{"formula": "baddeleyite-type hafnia", "case": "(Ti_{Hf}–O_{i}) defect complex, charge -1, spin 1/2, about C1 symmetry, nucleus: O with 3 Hf at 2.04 to 2.15 Å, 2.53 Å from the atom with the most spin", "xc": "HSE06", "remark": "this charge is never the stable one", "PAW-sphere p spin population of the atom [electrons]": 0.027}